{"formula": "Ni4Si", "sg": "No. 87", "case": "(110)-oriented surface, thickness t = 3.8 Å", "xc": "HSE06", "density of states within about 0.2 eV of the Fermi level [states/eV per atom]": 0.532}
{"formula": "fergusonite YNbO4", "sg": "No. 15", "case": "La_{Nb}, site fraction 1/4", "xc": "r2SCAN", "lattice constant a [Å]": 7.430, "lattice constant b [Å]": 11.08, "lattice constant c [Å]": 5.317, "mean distance from the doped site to its 4 nearest neighbours [Å]": 2.336, "change in volume per atom [%]": 4.332}